Calculated properties

formula, system, functional, remark, result
the fcc Cu(001) / hcp Ru(10-10) junction, "listed from the bottom up, matched at 11:6 surface cells, strained by up to 1.8%, each crystal's close-packed rows turned from the last one's by 18°", r2SCAN + Landauer transport, this method missed its lab check; an idealized interface, "ASR (area-specific resistance) 0.895 fΩ m²; average electron reflection coefficient, incident from the bottom Cu 46.9 %; ⟨R⟩ for electrons impinging from the top Ru lead 58.5 %; Landauer conductance per unit cross-sectional area 0.5890 ×10¹⁵ S/m²"
Σ39 (752)[-111] symmetric tilt grain boundary in bcc W, -, r2SCAN + Landauer transport, this method missed its lab check, ASR (area-specific resistance) 1.36 fΩ m²; mean reflection coefficient for electrons 53.0 %; Landauer conductance per unit cross-sectional area 0.3887 ×10¹⁵ S/m²
Si-terminated fluorite NiSi2(111) / 7 atomic planes of Ta-terminated rock-salt TaN(111) / Si-terminated fluorite NiSi2(111) junction, "written from the bottom layer up, lattice-matched with 3:4:3 surface cells, strains up to 3%, close-packed rows misoriented by 30° at the lower interface and 30° at the upper, upper lead in the same crystal orientation as the lower", PBEsol + Landauer transport, the same calculation in r2SCAN missed its lab check on sharp joins of pure metals; an idealized interface, ASR (area-specific resistance) 4.19 fΩ m²; mean reflection coefficient for electrons 75.6 %; Landauer conductance per unit cross-sectional area 0.1804 ×10¹⁵ S/m²
the asymmetric 57° grain boundary (6 -1 -5 -9)/(-2 5 -3 -11) in hcp Ru, -, PBEsol + Landauer transport, the same calculation in r2SCAN missed its lab check, ASR (area-specific resistance) 0.688 fΩ m²; mean electron reflection probability for incidence from the (6 -1 -5 -9) grain 53.8 %; mean electron reflection probability for incidence from the (-2 5 -3 -11) grain 55.1 %; Landauer conductance per unit cross-sectional area 0.7908 ×10¹⁵ S/m²
L12 Al3Sc(111) / Si-terminated fluorite CoSi2(111) junction, "written bottom/top, 3:7 surface unit cells matched, mismatch strain up to 0.3%, each crystal twisted by 11° from the previous one (close-packed rows)", PBEsol + Landauer transport, the same calculation in r2SCAN missed its lab check on sharp joins of pure metals; an idealized interface, "ASR (area-specific resistance) 1.96 fΩ m²; average electron backscattering probability at the interface for incidence from the lower Al3Sc 47.2 %; mean electron reflection probability, upper CoSi2 side 65.2 %; Landauer conductance per unit cross-sectional area 0.2872 ×10¹⁵ S/m²"
the fcc Ir(111) / 4 atomic planes of bcc W(110) / fcc Ir(111) junction, "listed from the bottom up, matched at 15:14:15 surface cells, strained by up to 1.8%, each crystal's close-packed rows turned from the last one's by 11° then 11°, the two leads aligned", PBEsol with spin–orbit coupling + Landauer transport, the same calculation in r2SCAN missed its lab check on sharp joins of pure metals; an idealized interface, ASR (area-specific resistance) 2.28 fΩ m²; mean reflection coefficient for electrons 80.3 %; Landauer conductance per unit cross-sectional area 0.3528 ×10¹⁵ S/m²
bcc Mo(001) / Ni-terminated CsCl-type NiAl(001) junction, "written bottom/top, 4:5 surface unit cells matched, mismatch strain up to 0.8%, each crystal twisted by 27° from the previous one (close-packed rows)", LAK + Landauer transport, the same calculation in r2SCAN missed its lab check on sharp joins of pure metals; an idealized interface, "ASR (area-specific resistance) 2.35 fΩ m²; average electron reflection coefficient, incident from the bottom Mo 74.2 %; mean electron reflection probability, upper NiAl side 69.3 %; Landauer conductance per unit cross-sectional area 0.3050 ×10¹⁵ S/m²"
Σ29 (520)[001] symmetric tilt grain boundary in fcc Rh, -, LAK + Landauer transport, the same calculation in r2SCAN missed its lab check, ASR (area-specific resistance) 0.460 fΩ m²; mean reflection coefficient for electrons 52.3 %; Landauer conductance per unit cross-sectional area 1.136 ×10¹⁵ S/m²
bcc Mo(110) / D022 Al3Ta(112) junction, "stack given from the bottom up, 12/3 in-plane cell matching, maximum strain 1%, parallel close-packed rows", PBEsol with spin–orbit coupling + Landauer transport, "the same calculation in r2SCAN missed its lab check on sharp joins of pure metals; an idealized interface; sensitive to the cell, as the crystal has few channels", "ASR (area-specific resistance) 9.22 fΩ m²; average electron reflection coefficient, incident from the bottom Mo 94.2 %; mean electron reflection probability, upper Al3Ta side 35.2 %; Landauer conductance per unit cross-sectional area 0.07011 ×10¹⁵ S/m²"
bcc W(110) / C11b WSi2(110) junction, "written bottom/top, 10:4 surface unit cells matched, mismatch strain up to 0.5%, each crystal twisted by 5° from the previous one (close-packed rows)", r2SCAN + Landauer transport, "this method missed its lab check on sharp joins of pure metals; an idealized interface; sensitive to the cell, as the crystal has few channels", "ASR (area-specific resistance) 10.4 fΩ m²; average electron reflection coefficient, incident from the bottom W 91.6 %; mean electron reflection probability, upper WSi2 side 48.7 %; Landauer conductance per unit cross-sectional area 0.06760 ×10¹⁵ S/m²"
(11-26)[1-100] symmetrical tilt boundary in hexagonal close-packed osmium, -, PBEsol + Landauer transport, the same calculation in r2SCAN missed its lab check, ASR (area-specific resistance) 0.759 fΩ m²; mean reflection coefficient for electrons 53.1 %; Landauer conductance per unit cross-sectional area 0.6997 ×10¹⁵ S/m²
(22-43)[1-100] symmetrical tilt boundary in hexagonal close-packed rhenium, -, LAK + Landauer transport, the same calculation in r2SCAN missed its lab check, ASR (area-specific resistance) 1.11 fΩ m²; mean reflection coefficient for electrons 55.0 %; Landauer conductance per unit cross-sectional area 0.4968 ×10¹⁵ S/m²